First-principles data

Calculations on Si_Ir at the Σ5 (310)[001] STGB of CsCl-type IrAl (optimal segregation site, A = 0.85 nm² per solute atom) with r2SCAN yield a nearest Ir neighbor distance of the Si solute of 2.30 Å, a nearest Al neighbor distance of the Si solute of 2.43 Å, a Bader partial charge of the Si impurity atom of 1.04 e and a silicon solute atomic volume from Voronoi analysis of 14.0 Å3.